{"compound": "CuEuFS", "space_group": "P4/nmm", "method": "HSE12s", "min. optical phonon freq. at Γ (imag. as negative) [cm^-1]": 66.53}
{"compound": "CGaOY", "space_group": "P63mc", "method": "DFT-HSE06", "min. optical phonon freq. at Γ (imag. as negative) [cm^-1]": 88.68}
{"compound": "ilmenite-type zinc tin trioxide", "system": "(0001)-plane biaxial strain: +1.5%", "method": "DFT-PBEsol", "min. optical phonon freq. at Γ (imag. as negative) [cm^-1]": 107.2, "ε∞ (isotropic average)": 4.987, "n_avg (long-wavelength limit, mean over directions)": 2.233, "linear birefringence (e-ray index minus o-ray index)": -0.083}
{"compound": "InN4Sc2Y", "space_group": "P4/mmm", "system": "(001)-plane biaxial strain: +1%", "method": "SOGGA", "min. optical phonon freq. at Γ (imag. as negative) [cm^-1]": -57.40}
{"compound": "Ag3BiTe4", "space_group": "I4/mmm", "system": "in the unit cell of In3BiTe4", "method": "DFT-PBEsol", "min. optical phonon freq. at Γ (imag. as negative) [cm^-1]": -37.60}
{"compound": "BrCaSeTl", "space_group": "R3m", "method": "r²SCAN+rVV10", "min. optical phonon freq. at Γ (imag. as negative) [cm^-1]": 52.51}
{"compound": "8H-carborundum", "method": "DFT-PBEsol", "min. optical phonon freq. at Γ (imag. as negative) [cm^-1]": 109.3}
{"compound": "ScTiNi4Al2", "space_group": "P4/mmm", "method": "DFT-PBEsol", "min. optical phonon freq. at Γ (imag. as negative) [cm^-1]": 115.1}